Calculated properties

When Ni on Ga's site in wurtzite GaN in P63mc (charge -1, spin 1, about C1 symmetry, nucleus: N with 3 Ga at 1.90 to 1.92 Å and 1 Ni at 2.01 Å, 2.01 Å from the atom with the most spin, the lower in isotropic coupling's size of 2 such) is calculated with HSE06, the p contribution to the site's PAW-sphere spin magnetisation is 0.034 electrons.